Fr2CaCl4 (I4/mmm); r2SCAN+rVV10; energy above hull: 8 meV/atom; density: 4.16 g/cm³; formation energy with spin-orbit coupling: -2.548 eV/atom
PbO (Aem2); r2SCAN+rVV10; electron mass within layers: 0.27 m_e; electron density of states mass: 0.86 m_e; effective density of conduction states at 300 K: 2e+19 per cm³; distance to the next conduction band: 1.11 eV; hole mass: 1.8 m_e; hole mass within layers: 2.3 m_e
Zr3Co2Zn3 (P-62m); r2SCAN+SOC; orbital moments (spins along c, Co): 0.030 μB; orbital moments (spins along a, Co): 0.040 μB
TaVCr (Imma); DFT (r2SCAN); calculated band gap: 0.0 eV
AgBiCr2O8 (I-4); DFT (r2SCAN); electrons per atom (filled shells, Cr 3d): 3.9; band centre from the valence band top (filled shells, Cr 3d): -4.37 eV; electrons per atom (filled shells, O 2p): 4.7; band centre from the valence band top (filled shells, O 2p): -3.04 eV
SrRhZn4 (Pmma); DFT (r2SCAN); unscreened plasma energy of free electrons: 3.88 eV; least unscreened plasma energy over polarisations: 2.60 eV; lowest plasmon: 11.21 eV; plasmonic quality −ε1/ε2 at 633 nm: 0.71; sunlight absorbed by an opaque piece: 35 %; daylight through a 10 nm film: 35 %
Li3PdGa3O8 (R-3m); r2SCAN shifted to the HSE06 gap; refractive index at long wavelengths: 2.03; electronic permittivity: 4.12; refractive index at 589 nm: 2.09; birefringence at long wavelengths: 0.157; birefringence at 589 nm: 0.178; Abbe number: 25
La6Ge2SbTe3 (C2/m); r2SCAN+rVV10; nearest neighbours (La–Ge): 3.05 Å; nearest neighbours (La–Sb): 3.19 Å; nearest neighbours (La–Te): 3.25 Å